Calculated properties

According to r2SCAN on HSE06 geometries, Zn on Si's site next to interstitial Cu in diamond cubic Si (Fd-3m) (charge +1, spin 1, about C3v symmetry, nucleus: Si with 4 Si at 2.35 to 2.38 Å and 1 Cu at 2.55 Å, 2.35 Å from the atom with the most spin, mean of 3 alike) (remark: the ground state is unsure; probably depends on the cell's size; the isotropic part lacks core polarization) has an isotropic ²⁹Si hyperfine coupling a of 3.43 MHz and an axial ²⁹Si hyperfine coupling b (A∥ = a + 2b) of -0.89 MHz.